Calculated properties

PET-OMat-S (machine-learned potential) predicts that the Cu<sub>Cd</sub> defect in ordered Cd<sub>0.25</sub>Hg<sub>0.75</sub>S<sub>0.25</sub>Te<sub>0.75</sub> (R3m, No. 160) (1 out of 4) has a substitution energy of 0.85 eV. MACE-MPA-0 (machine-learned potential) predicts that the Ba<sub>W</sub> defect in WAl<sub>5</sub> (P6<sub>3</sub>22, No. 182) (1 out of 8) has a substitution energy of 4.38 eV. r²SCAN+rVV10 predicts that the As<sub>Si</sub> defect (site 7 of 7) in GeSi<sub>13</sub> (Cm, No. 8) (1 out of 65) has a substitution energy of 0.48 eV. HSE06 predicts that the Hf<sub>Y</sub> defect (next to 6 S) in Y<sub>3</sub>SeS<sub>2</sub> (P-3m1, No. 164) (1 out of 12) has a substitution energy of 2.22 eV. r2SCAN gives As substituting for Te (next to 1 Ti and 2 Zr) in a sheet of Zr3TiTe8 (1 in 24) (remark: doubtful) a substitution energy of 0.81 eV. SCAN+rVV10 gives the O<sub>N</sub> defect in W<sub>3</sub>Ni<sub>2</sub>N (P4<sub>1</sub>32, No. 213) (1 out of 4) (remark: doubtful: it includes the strain energy of another functional's geometry) a substitution energy of -0.37 eV. HSE06 gives the Bi<sub>Se</sub> defect (site 3 of 4) in Ta<sub>3</sub>RuSe<sub>8</sub> (Cm, No. 8) (1 out of 16) (remark: doubtful: it includes the strain energy of another functional's geometry) a substitution energy of 1.98 eV. GAM gives the Hg<sub>Al</sub> defect (site 2 of 3) in In<sub>4</sub>Al<sub>3</sub>P<sub>3</sub>As<sub>4</sub> (Cm, No. 8) (1 out of 9) (remark: doubtful: it includes the strain energy of another functional's geometry) a substitution energy of 1.06 eV. LDA gives the Ru<sub>Rh</sub> defect in CrRh<sub>2</sub>Sn (P4/mmm, No. 123) (1 out of 16) (remark: doubtful: it includes the strain energy of another functional's geometry) a substitution energy of 0.58 eV. HSE06 predicts that the Mo<sub>Ti</sub> defect (site 2 of 2) in Zr<sub>4</sub>Ti<sub>3</sub>N<sub>7</sub> (P-1, No. 2) (1 out of 6) has a substitution energy of 2.87 eV. LDA gives the Zn<sub>Ag</sub> defect (next to 12 Ag) in PtAg<sub>4</sub> (R-3m, No. 166) (1 out of 28) (remark: doubtful: it includes the strain energy of another functional's geometry) a substitution energy of -0.26 eV. BLYP predicts that Ga substituting for Al (next to 4 P) in Al4NP3 (Amm2) (1 in 24) (remark: doubtful: it includes the strain energy of another functional's geometry) has a substitution energy of 0.92 eV. r²SCAN+rVV10 gives the Sb<sub>Se</sub> defect (site 1 of 2) in Mo<sub>2</sub>VSe<sub>2</sub>Te<sub>4</sub> (P3m1, No. 156) (1 out of 8) a substitution energy of 1.64 eV. AM05 gives the Te<sub>Ge</sub> defect in quartz-type GeO<sub>2</sub> (1 out of 9) (remark: doubtful: it includes the strain energy of another functional's geometry) a substitution energy of 2.95 eV. PBEsol gives the Ni<sub>Cd</sub> defect in α-CdP<sub>2</sub> (1 out of 8) a substitution energy of 0.65 eV. r2SCAN gives the In<sub>Sn</sub> defect in ordered Sn<sub>0.25</sub>Ge<sub>0.75</sub>Se<sub>0.25</sub>Te<sub>0.75</sub> (Pm, No. 6) (1 out of 4) a substitution energy of -0.11 eV. r2SCAN gives the Hf<sub>La</sub> defect (site 1 of 2) in MgLa<sub>3</sub>In<sub>12</sub> (P4/mmm, No. 123) (1 out of 6) (remark: doubtful) a substitution energy of 2.12 eV. HSE06 predicts that Ta substituting for Y in Y3AlO (Pm-3m) (1 in 24) (remark: doubtful) has a substitution energy of 2.26 eV. PET-MAD-S 1.6 (machine-learned potential) predicts that the Ti<sub>Hf</sub> defect in HfNbWC<sub>3</sub> (P3m1, No. 156) (1 out of 4) (remark: doubtful: the cells may differ in a second way, such as a distortion that only some of them made, so their differences needn't come from the stated change) has a substitution energy of 0.09 eV. r2SCAN predicts that the Lu<sub>Hf</sub> defect in cotunnite HfO<sub>2</sub> (1 out of 8) (remark: doubtful: two programs disagree under PBEsol) has a substitution energy of 2.47 eV. PET-MAD-S 1.6 (machine-learned potential) predicts that the Al<sub>Si</sub> defect (site 1 of 3) in Co<sub>2</sub>MoSi<sub>3</sub> (R3m, No. 160) (1 out of 12) has a substitution energy of 0.18 eV. PET-OMat-S+D3(BJ) (machine-learned potential) gives the In<sub>Al</sub> defect in rhombohedral perovskite LaAlO<sub>3</sub> (1 out of 8) a substitution energy of 5.23 eV. HSE06 gives the Ta<sub>Nb</sub> defect (site 1 of 2) in Nb<sub>2</sub>WMo<sub>4</sub> (R3m, No. 160) (1 out of 8) a substitution energy of -0.14 eV. r²SCAN+D3(BJ) predicts that P incorporated on the S sublattice (site 5 of 6) in WVS3Te (P3m1) (1 of 18 replaced) has a substitution energy of 1.30 eV. r²SCAN+rVV10 predicts that the Cr<sub>Mn</sub> defect in Nb<sub>3</sub>MnS<sub>6</sub> (P6<sub>3</sub>22, No. 182) (1 out of 4) (remark: doubtful: it includes the strain energy of another functional's geometry) has a substitution energy of -0.03 eV. vdW-DF-cx gives In substituting for Ti in B11 TiAg (P4/nmm) (1 in 16) (remark: doubtful: it includes the strain energy of another functional's geometry) a substitution energy of 0.30 eV. HSE06 gives the Br<sub>S</sub> defect (site 3 of 4) in ordered ZnS<sub>0.5</sub>Se<sub>0.375</sub>Te<sub>0.125</sub> (P3m1, No. 156) (1 out of 12) (remark: doubtful: it includes the strain energy of another functional's geometry) a substitution energy of 1.95 eV. PET-OMat-S (machine-learned potential) predicts that the La<sub>Y</sub> defect in Y<sub>2</sub>Pt<sub>3</sub>NiGe<sub>4</sub> (C222, No. 21) (1 out of 6) has a substitution energy of -0.24 eV. HSE06 predicts that the Pb<sub>Bi</sub> defect in Sc<sub>4</sub>ZrNi<sub>2</sub>Bi (Fmmm, No. 69) (1 out of 4) has a substitution energy of 0.56 eV. HSE06 predicts that the Rh<sub>Pt</sub> defect (next to 4 Cu and 8 Pt) in Pt<sub>6</sub>CuSb (P4/mmm, No. 123) (1 out of 24) (remark: doubtful: it includes the strain energy of another functional's geometry) has a substitution energy of 0.23 eV. SevenNet-0 (machine-learned potential) gives the Zn<sub>Ga</sub> defect (next to 3 As and 1 P) in ordered In<sub>0.625</sub>Ga<sub>0.375</sub>P<sub>0.125</sub>As<sub>0.875</sub> (Pmm2, No. 25) (1 out of 6) a substitution energy of 0.15 eV. r2SCAN gives Ag substituting for Ge in WGe2 (I4/mmm) (1 in 18) a substitution energy of 1.54 eV.